Ba₂PbSnO₆ (P4/mmm, no. 123) | DFT-PBEsol | V/N: 15.0 Å³/atom